Calculated properties

Ba3NiO4 (R-3c); HSEsol; net magnetic moment μ 0.25 μ_B/atom
β-Co2As2O7 (C2/m), at 10 GPa; HISS; net magnetic moment μ 0.55 μ_B/atom
Al2CrN3 (aluminum chromium nitride) (C2/m, monoclinic); hybrid DFT (HSE06); net magnetic moment μ 0.00 μ_B/atom
Fe2Co3Sn (P-3m1); optB88-vdW; net magnetic moment μ 1.66 μ_B/atom
NiGa2S4 (C2/m); PBE0; net magnetic moment μ 0.00 μ_B/atom
MnFeSe2 (P-4m2); rVV10; net magnetic moment μ 0.85 μ_B/atom
Y-Gd-Al compound YGdAl4 (F-43m, cubic); PBEsol+SOC; net magnetic moment μ 1.25 μ_B/atom
Co3AgC (cobalt silver carbide) (Pm-3m, cubic); LDA (VWN); net magnetic moment μ 0.42 μ_B/atom